First-principles data

At the DFT-r2SCAN level, monoclinic AuBiSb [C2, No. 5] shows a net magnetization of 0.00 μB per atom.
At the DFT-HSE06 level, sulvanite-type Cu3TaS4 [P-43m] shows a calculated E$_{g}$ (direct) of 3.47 eV, a density ρ of 4.79 g/cc and a decomposition energy (negative if stable) of -88 meV atom⁻¹.
According to DFT-PBE, rhombohedral sodium thioantimonate [R3c, No. 161] has a heat of formation of -0.77 eV/atom.
At the DFT-r2SCAN level, Ca2NiSn2 [Pmmn] shows a density ρ of 5.05 g/cc, a decomposition energy (negative if stable) of 0 meV atom⁻¹, a cohesive energy E$_{c}$ of 3.67 eV/atom and a DOS at the Fermi level of 0.47 per eV per atom.
At the r2SCAN+rVV10 level, CsAlAs2S5 [C2221] shows an average volume per atom of 30.2 Å³/atom.
At the DFT-r2SCAN level, orthorhombic Cs$_{2}$MnFe$_{2}$Se$_{4}$ [Ibam, No. 72] shows a density ρ of 4.90 g/cc, a decomposition energy (negative if stable) of 7 meV atom⁻¹ and a cohesive energy E$_{c}$ of 3.67 eV/atom.
At the DFT-PBE level, tetragonal RbCr$_{4}$O$_{8}$ [I4/m, No. 87] shows a net magnetization of 0.69 μB per atom.
At the r2SCAN+U level, monoclinic manganese(III) arsenate [C2/c, No. 15] shows a decomposition energy (negative if stable) of 4 meV atom⁻¹.